First-principles data

compound	space group	theory	K_0 [GPa]
BaCaGe4Se10	No. 1	SevenNet-l3i5 (machine-learned potential)	23
NiAuPb2	P-3m1	PET-OMat-S (machine-learned potential)	67
Ti3TaO	Pm-3m	HSE06	190
PtGe2	No. 225	rev-vdW-DF2	111
Ti2ZrC	No. 194	PET-OMAD-S (machine-learned potential)	115
WMoNiAl	F-43m	PET-OMat-S (machine-learned potential)	202
CaLaPt	No. 63	SevenNet-l3i5 (machine-learned potential)	39
Al2AuCu9	No. 164	MACE-MPA-0 (machine-learned potential)	130
La3Sn	No. 139	PBEsol	47
HfTaZn2	No. 123	PET-OMat-S (machine-learned potential)	125
NbIrCuAl	No. 216	r²SCAN	214
BaSn2Te3	P-3m1	PBEsol	41
BaErB2O6	No. 148	PBEsol	83
MgZn2Ge3As6	C2	PBEsol	64
SrAuAs	P63/mmc	PBEsol	64
BaSb2B2O7	No. 155	PET-OMAD-S (machine-learned potential)	80
Li2GeSSe2	No. 36	PET-OMat-S (machine-learned potential)	30
Cd2Zn2Se3Te	Cm	PET-OMAD-S (machine-learned potential)	52
Ca2In3GaTe8	No. 6	PET-OMat-S (machine-learned potential)	24
Ti6Mn4CoPd	No. 139	PBEsol	195
Y3Sc2InN6	P4/mmm	HSE12	188
Zr6N	No. 162	PBEsol	115
Bi4As2Se3	No. 164	SevenNet-l3i5+D3(BJ) (machine-learned potential)	51
NaLi2F3	No. 71	PBEsol	55